Calculated properties

Compound; Symmetry; Case; Functional; Ionisation energy [eV]
Ta2Pt3S8; Pbam; (010) surface, ending in S over Pt and S, from the bulk band edges; DFT (r2SCAN); 5.79
orthorhombic La5Si3N9; No. 64; (111) facet, N termination above N (out of SiN), Si, a half layer of N, Si (out of SiN), LaN, N, N and La, from the bulk band edges; DFT (r2SCAN); 4.01
trigonal Mg3BiSb; No. 156; (01-11) facet, Sb termination above Mg, from the bulk band edges; r2SCAN+rVV10; 5.04
monoclinic Mg3TeSe2; No. 9; (33-1) facet, Mg2TeSe2 termination above Mg, from the bulk band edges; r2SCAN+rVV10; 6.23